Simulation summary

DFT-r2SCAN predicts that an In atom (bonded to 5 O; 3.21 Å from the defect) at an O vacancy holding one H (charge -1; as H on metal; the missing O was bonded to 1 In and 2 Ga; nearest metals Ga at 1.6 Å, In at 1.7 Å, Ga at 2.1 Å, In at 3.5 Å and In at 3.6 Å) in amorphous In-Ga-Zn oxide (In:Ga:Zn = 4:1:1) (remark: not checked against measurements; a learned potential made the glass; it may ionize in a larger cell; metals trap two of the electrons, and in HSE06 such forms are almost never as stable as charge +1; without the cell's charged background, about 0.2 eV higher per unit of positive charge; with the core hole its sign may differ) has an initial-state chemical shift of the In 1s binding energy from its mean in the defect-free film of 0.06 eV and an initial-state In 1s core-level shift (CLS) from the same atom's binding energy in the pristine structure of 0.08 eV.

DFT-r2SCAN gives an In atom (bonded to 6 O; to 5 O without the defect; 3.55 Å from the defect) at an O vacancy (charge 0; the missing O was bonded to 5 Zn; nearest metals Zn at 1.7 Å, Zn at 1.8 Å, Zn at 2.0 Å, Zn at 2.1 Å and Zn at 2.5 Å) in a-In-Zn-O (cation ratio In:Zn = 1:2) (remark: not checked against measurements; a learned potential made the glass; it may ionize in a larger cell; with the core hole its sign may differ) an initial-state chemical shift of the In 1s binding energy from its mean in the defect-free film of -0.14 eV and an initial-state In 1s core-level shift (CLS) from the same atom's binding energy in the pristine structure of -0.37 eV.

DFT-r2SCAN gives an In atom (with a share of the trapped electrons; neighbours O at 2.16, 2.16, 2.29 and 2.34 Å; nearest metal In at 3.08 Å; 2.77 Å from the defect) at interstitial H (charge -1; as a hydroxyl; nearest metals Zn at 2.3 Å, In at 2.5 Å, In at 2.7 Å, In at 2.8 Å and In at 2.9 Å) in a-In-Zn-O (cation ratio In:Zn = 2:1) (remark: not checked against measurements; a learned potential made the glass; it may ionize in a larger cell; metals trap two of the electrons, and in HSE06 such forms are almost never as stable as charge +1; without the cell's charged background, about 0.2 eV higher per unit of positive charge; with the core hole its sign may differ) an initial-state chemical shift of the In 1s binding energy from its mean in the defect-free film of 0.50 eV and an initial-state In 1s core-level shift (CLS) from the same atom's binding energy in the pristine structure of 0.41 eV.

DFT-r2SCAN predicts that an In atom (bonded to 6 O; 3.26 Å from the defect) at interstitial H (charge +1; as a hydroxyl; nearest metals Ga at 2.4 Å, Ga at 2.5 Å, In at 2.6 Å, Ga at 2.9 Å and In at 3.3 Å) in a-In-Ga-O (cation ratio In:Ga = 1:2) (remark: not checked against measurements; a learned potential made the glass; includes a lasting rearrangement of the glass; without the cell's charged background, about 0.2 eV higher per unit of positive charge; with the core hole its sign may differ) has an initial-state chemical shift of the In 1s binding energy from its mean in the defect-free film of -0.22 eV and an initial-state In 1s core-level shift (CLS) from the same atom's binding energy in the pristine structure of 0.01 eV.